Computed values

Formula, Functional, Remark, Harmonic free energy of adsorption at 10 Pa (200 °C) [eV], Harmonic free energy of adsorption at 10 Pa (300 °C) [eV], Harmonic free energy of adsorption at 10 Pa (400 °C) [eV]
Ni(111) with adsorbed CH3CH2NHCH3, optB88-vdW//rev-vdW-DF2, the same calculation in rev-vdW-DF2 missed its lab check on binding energies, 0.04, 0.31, 0.57